Calculated properties

Co₄Ni₇PdH [#123] was studied in r2SCAN, where its total magnetic moment per atom equals 0.94 Bohr magnetons per atom.
Li8SiSe6 [I-4] was studied in HSEsol, where its calculated energy gap equals 3.23 eV.
Within r2SCAN, CuIn₂WO₄ [#2] is found to have a ρ of 7.15 g/cm^3, an energy relative to competing phases of 61 meV per atom, an atomization energy per atom of 5.02 eV per atom and a N(EF) of 0.09 per eV per atom.
MoF₄ (molybdenum tetrafluoride) [#87] was studied in r²SCAN+U+rVV10, where its calculated smallest direct gap equals 2.16 eV.
Ni₁₁IrTa₆Te₁₂ [#8] was studied in r²SCAN+rVV10, where its total magnetic moment per atom equals 0.00 Bohr magnetons per atom.
Hf2ZrNi9 [P-3m1] was studied in PBEsol, where its heat of formation equals -0.49 eV per atom.
Within r2SCAN, NbIrCu [Pnma] is found to have a volume per atom of 14.9 A^3/atom.
DyPtAu [#62] was studied in r2SCAN, where its shear elastic modulus equals 36 GPa and its elastic modulus equals 98 GPa.
Within r2SCAN, the (130) surface of CeMnFeB6 [Imm2] is found to have a work function Φ of 3.84 eV.
AgGaSnO₂ [#1] was studied in r²SCAN+rVV10, where its heat of formation equals -1.31 eV per atom.
Mn₄Zn₃Ga [#229] was studied in r2SCAN, where its bulk modulus equals 82 GPa.
Within HSE06, Sc2RhO5 [C2/c] is found to have a total magnetic moment per atom of 0.00 Bohr magnetons per atom.